DFT results

rev-vdW-DF2 run on CH2OH(ads) → HCHO(ads) + H(ads) on the Rh(211) surface finished: O-H bond length in the transition state (breaking bond) = 1.43 angstrom, transition-state imaginary-mode wavenumber with immobile slab atoms, sign dropped = 1023 1/cm, net QTAIM charge on the adsorbate in the transition state = -0.21 e, ZPE correction to E_a,fwd = -0.21 eV
r2SCAN run on N on O's site in amorphous InGaZnO4 of low density (5.53 g/cm³), at an O site originally bonded to Zn at 1.84 Å, Zn at 1.87 Å, In at 2.11 Å (remark: a learned potential made the glass; not checked against measurements, and a related check on crystals missed; a single hole may be bound too weakly; one site in one model; may include the glass's own relaxation) finished: (1+/0) donor level below the conduction band = 0.60 eV, (0/1-) acceptor level below the conduction band = 0.38 eV, (1+/0) donor level above the valence band = 0.89 eV, (0/1-) acceptor level above the valence band = 1.12 eV
r2SCAN with HSE06 band edges + a hydrogenic model with r2SCAN's band mass run on orthorhombic tritantalum pentanitride, lithium at an interstitial site, μ_Li − μ_Li(elemental) = -1.85 eV (remark: a lower state may be missing; not checked against measurements) finished: ΔE_f(q = 0) with the Fermi energy at the VBM = 0.93 eV
r2SCAN+rVV10 run on rearranged bare monoclinic HfO2(001) after adsorption of 5.7 HF/nm², 1.05 nm² slab cell (remark: a rebuilt layer, which a real surface needn't reach) finished: VBM of the upper half of the slab vs. vacuum = -7.92 eV, lowest empty level of the top half of the slab, measured from vacuum = -2.87 eV
PBEsol run on β-Si3N4(0001) with NH2 and NH coverages of 6.0 and 6.0 nm⁻², band of the antisymmetric C-H stretch of CH3 bonded to N (the lower in wavenumber of 2 such; 2 modes per cell) at the reacting site after the step N-H* + Hf(NEtMe)4 → N-Hf(NEtMe)3* + HNEtMe, 1.5 nm² per periodic cell (remark: not checked against measurements; the product may have lower forms; rough, from few k-points) finished: I_IR per cell (in-plane, x + y) = 41 km/mol
r2SCAN+rVV10 run on one Se atom on free-standing monolayer h-BN with a single N vacancy, the relaxed defect's two sides differ, and one is called the upper, where it lands from above finished: height above the sheet's mid-plane = 1.59 Å, net atomic charge of Se from Bader analysis = -0.93 e, magnetic moment in the PAW sphere of Se = 0.07 μB, minimum guest-to-sheet selenium–boron distance r_min = 2.06 angstrom, displacement of the most displaced sheet atom = 0.86 angstrom, total magnetic moment = 1 μB
transition-state theory on rev-vdW-DF2//r2SCAN+rVV10 run on Cu(111) (clean surface), tetrakis(dimethylamido)hafnium adsorbed on a full inhibitor layer of benzenethiol (bound by PhSH → C6H5S* + ½ H2; 5.4 per nm²), less one molecule per cell,, cell footprint 1.48 nm², gas pressure set to 10 Pa (remark: not checked against measurements; with estimated vibrations) finished: log₁₀ of the equilibrium fractional surface coverage of the undissociated molecule at 250 °C, reactions excluded = -10.6
detailed balance with unit sticking on rev-vdW-DF2 run on MoO2Cl2/Mo(111) (remark: this method missed its lab check on binding energies; some starts fell apart, so it may be short-lived) finished: log10 of the desorption rate constant in s⁻¹ at 200 °C = -46.4, log10 of the desorption rate constant in s⁻¹ at 300 °C = -35.1, log10 of the desorption rate constant in s⁻¹ at 400 °C = -27.2
harmonic transition-state theory on rev-vdW-DF2 run on reaction Ir(Me-amd)(CO)* → Ir(CO)* + Me-amd* on Ir(111), Me-amd: N,N'-dimethylacetamidinate (remark: this method missed its lab check on barriers) finished: log10 of the forward rate constant in s⁻¹ at 200 °C = 11.0, log10 of the forward rate constant in s⁻¹ at 300 °C = 11.5, log10 of the forward rate constant in s⁻¹ at 400 °C = 11.8, log10(k_rev/s⁻¹) at 300 °C, per site at unit coverages = 11.9
HSE06-D3(BJ)//r2SCAN+rVV10 run on H-covered Si(001)-2×1, reaction GeH3(g) + H* → GeH4(g) (abstraction by a radical) at a surface Si atom, 2.36 nm² cell (remark: not checked against measurements) finished: binding energy of the reactant to the surface (negative if bound) = -0.35 eV, overall reaction energy ΔE (isolated reactants → isolated products) = -0.28 eV, energy change on going from infinitely separated reactants to surface-bound products, before any desorb = -0.54 eV, E_des of the gas-phase product = 0.26 eV
transition-state theory on r2SCAN+rVV10 run on W(110) (clean surface), reaction Mo(PhEt)2 → C16H19Mo* + H* (by C-H scission; Mo(PhEt)2 = bis(ethylbenzene)molybdenum) at a full inhibitor layer of butanethiol (bound by BuSH → C4H9* + S* + ½ H2; 2.7 per nm²), less one molecule per cell,, cell footprint 1.48 nm², gas pressure set to 10 Pa (remark: not checked against measurements; a structure isn't fully relaxed; assumes that the H is carried off; with estimated vibrations) finished: log10(net TOF / s⁻¹) at 150 °C, without competing reactions = 4.2, log10(net TOF / s⁻¹) at 250 °C, without competing reactions = 4.1, log10(net TOF / s⁻¹) at 350 °C, without competing reactions = 4.1
r2SCAN-D4//PBE0-D3(BJ) run on gas-phase reaction Ir(allyl)(C2H4)2 + NH3 → Ir(NH2)(C2H4)2 + propene (remark: not checked against measurements; the saddle lies below the separated products; the barrier from the reactants' complex may be much higher) finished: Δ‡H (one step, 298 K, from separated reactants) = 98.3 kJ mol⁻¹
PBEsol + Boltzmann transport with a constant mean free path run on CaRh2P2 [I4/mmm], r2SCAN structure (remark: the same calculation in r2SCAN missed its lab check; so anisotropic that a polycrystal's value can lie far from the mean) finished: apparent carrier concentration from the magnitude of the mean Hall coefficient at 295 K = 4.62 ×10²² cm⁻³, ratio of Hall mobility to mean free path (in nm) at 295 K = 0.674 cm² V⁻¹ s⁻¹
rev-vdW-DF2 run on the reaction Ru(chd)(CO)3* → Ru(cyclo[CH2CHCHCHCHCH])(CO)3* + H* on Ru(0001) precovered with 7.5 CO per nm², 1.59 nm² cell, chd: 1,3-cyclohexadiene (remark: the barrier may be too high, as the path starts above the reactants' lowest state) finished: C-H bond length in the transition state (breaking bond) = 1.43 angstrom, transition-state imaginary-mode wavenumber with immobile slab atoms, sign dropped = 567 1/cm, net QTAIM charge on the adsorbate in the transition state = -0.53 e, ZPE correction to E_a,fwd = -0.17 eV
HSE06 run on polar o-HfO2 co-doped on the cation sublattice with Y (6.25%) and Ta (6.25%), zero stress, single Hf28Y2Ta2O64 SQS, single domain, axis 1 ∥ long axis, axis 3 ∥ P (fluorite reference) (remark: not checked against measurements) finished: d33 = -1.7 pm/V, d31 = -4.4 pm/V, d32 = -1.4 pm/V, d15 = -3.5 pm/V, d24 = 5.9 pm/V, effective piezoelectric coefficient d33,f of a clamped film along c = -3.27 pm/V
HSE06 run on α-aluminium oxide [R-3c], vacancy on the aluminum sublattice, charge -2, spin 1/2, about C1 symmetry, nucleus: Al with 6 O at 1.83 to 1.95 Å, 1.87 Å from the atom with the most spin (remark: the isotropic part lacks core polarization) finished: ²⁷Al isotropic hyperfine coupling constant = -24.4 MHz, ²⁷Al anisotropic hyperfine constant b (A∥ = a + 2b) = 1.25 MHz
LAK on r2SCAN geometries run on amorphous In2O3, O atom (bonded to 3 In; 3.37 Å from the defect) at an O vacancy holding two H (charge 0; as two H on metals; the missing O was bonded to 4 In; nearest metals In at 2.0 Å, In at 2.1 Å, In at 2.9 Å, In at 3.2 Å and In at 3.6 Å) (remark: such values missed their lab check; a learned potential made the glass; the structure isn't a minimum in HSE06) finished: oxygen-17 quadrupolar coupling C_Q = 5.48 MHz
HSE06 on r2SCAN+rVV10 geometries run on vacancy-compensated Ni-doped Pca2₁ Hf0.5Zr0.5O2, Ni on 6.25% of cation sites and vacancies on 3.12% of O sites, stress-free, one Hf15Zr15Ni2O62 SQS, most favourable unconstrained ferroelectric reversal path identified in a cell of 32 f.u. (remark: an electronic state is unsure) finished: calculated VBM–CBM gap (at the transition state) = 4.31 eV
HSE06 ΔSCF on r2SCAN geometries run on m-zirconium oxide, antimony on the zirconium site, charge -1, atom: O with 2 Zr at 2.08 to 2.11 Å and 1 Sb at 2.09 Å, 2.1 Å from the defect (remark: such values missed their lab check) finished: O 1s binding energy shift with respect to the corresponding site in the pristine bulk = -0.01 eV, O 1s binding energy minus its site-averaged value in the defect-free lattice = -0.26 eV
PBEsol run on hcp cobalt metal, zirconium at a substitutional site (remark: the same calculation in RPBE missed its lab check) finished: minimum principal component of the elastic dipole tensor (positive = expansive) = 12.9 eV, second-largest principal component of the elastic dipole tensor (positive if the defect expands the lattice) = 12.9 eV, maximum eigenvalue of the elastic dipole tensor P_ij (positive = expansive) = 14.5 eV
transition-state theory on rev-vdW-DF2//r2SCAN+rVV10 run on bare (100) face of TiN, MoO2Cl2 adsorbed on a full inhibitor layer of pivalic acid (bound by tBuCOOH → C5H9O2* + ½ H2; 3.9 per nm²), in-plane cell area 1.78 nm² (remark: not checked against measurements; the adsorbed precursor is ionized, so this holds only at about one per cell; the reference layer relaxed to a lower form; with estimated vibrations) finished: log10 of the rate coefficient for molecular desorption in s⁻¹ at 250 °C = 12.7
r2SCAN + spin-orbit coupling + a Boltzmann size-effect model run on LuOs2Si2 [I4/mmm], grain-boundary-free, perfectly rough surfaces (p = 0), orientationally averaged (remark: not checked against measurements; its bulk resistivity comes from a calculation that missed its lab check) finished: film resistivity ρ at t = 5 nm, T = 295 K = 38.0 μΩ cm, film resistivity ρ at t = 10 nm, T = 295 K = 31.5 μΩ cm, film resistivity ρ at t = 20 nm, T = 295 K = 28.3 μΩ cm, film resistivity ρ at t = 50 nm, T = 295 K = 26.5 μΩ cm
rev-vdW-DF2 on r2SCAN+rVV10 geometries run on one Mg atom on a substrate-free GaSe single layer with an isolated Se vacancy in the uppermost Se plane (remark: not checked against measurements; leaving the opening costs more) finished: E_b for penetration through the sheet, from the most stable site = 1.54 eV
ωB97M-V/SMD//B3LYP-D4 with no outer waters run on [Fe(CN)5(H2O)]3- in aqueous media, octahedral, singlet, ligand bound by 5 C; ligand, in any protonation state: cyanide (remark: a species may have a lower form) finished: lowest Wiberg bond order from Fe to the ligand's C = 0.49, highest Wiberg bond order from Fe to the ligand's C = 0.64, Wiberg bond index (WBI) of the Fe–water bond = 0.15